## hexagonal YZnGe [P6$_{3}$/mmc, no. 194], (10$\bar{1}$0) slab, terminated by a half-occupied layer of Y over ZnGe
DFT-r2SCAN results
work function: 3.2 eV

## monoclinic TiTa$_{5}$C$_{3}$ [C2/m, no. 12], (001) slab, terminated by a half-occupied layer of C over Ti
DFT-r2SCAN results
work function: 4.5 eV